According to r²SCAN, Sc2HfGe3 (Cmcm) has a mean E_vac for a set of vacancies of 1.83 eV.
According to the study of a defect (r2SCAN, against HSE06's band edges), N on O's site in PbAl2O4 (Ama2) has a ΔHf of the defect at EF = E_VBM + Eg/2 in its most favorable growth limit of 3.21 eV.